DFT results

| compound | system | functional | remark | result |
|---|---|---|---|---|
| bare Fe(100) slab | recoil ejection of Fe from the surface, surface-normal outward recoil of the topmost Fe (9 Fe-Fe bonds to the surface), lateral cell 0.65 nm², 0 K | r2SCAN | - | mean length of its Fe–Fe bonds with the surface prior to the kick 2.67 Å; Bader charge on the kicked Fe atom before the kick 0.05 e; pre-recoil average Bader net charge of the iron atoms bonded to it -0.01 e |
| otherwise H-covered Ge(001)-2×1 | reaction SiF4(g) → SiF3* + F* (dissociative adsorption) at the two atoms of one dimer (bare Ge and bare Ge), 2.56 nm² cell | HSE06-D3(BJ)//r2SCAN+rVV10 with a ωB97M-V cluster correction | not checked against measurements | adsorption energy before reaction (negative if bound) -0.30 eV; reaction energy ΔE, separated reactants → product -0.71 eV |
| amorphous La2Si2O7 network | reaction La-O + H2S → La-SH + H-O of one molecule with one La-O bond, at one 2.64 Å bond picked for a low transition state and for a low product, with the attacked La bonded to 9 O, and the leaving O to 3 La at angles of 95° and 138° to the bond, at the transition state | r2SCAN+rVV10 | a learned potential made the glass; other bonds change too; the attacked bond doesn't fully break | Bader charge on the attacked La atom 2.22 e; leaving O Bader charge -1.30 e; partial charge (Bader) on the molecule's S -0.13 e; atoms-in-molecules (AIM) net charge of the transferred hydrogen 0.01 e |
| amorphous SiBCN containing 8 atomic percent hydrogen (modeled as Si28B24N54C8H10) | reaction B-C + CH3OH → B-OCH3 + H-C of one molecule with one B-C bond, at one 1.6 Å bond picked as typical, with the attacked B bonded to 2 N and 1 C, and the leaving C to 2 B and 2 Si at angles of 92°, 118° and 121° to the bond, at the transition state | r2SCAN+rVV10 | the glass is a bond-switching model | partial-Hessian imaginary frequency (remaining host atoms fixed) 1183 cm-1; internuclear distance r between the attacked boron and the leaving carbon 1.92 Å; B–O distance (attacked atom to the molecule's O) 1.53 Å; separation between the incoming molecule's O and the transferred H 1.23 Å; internuclear distance r from the migrating H to the leaving-group C 1.35 Å |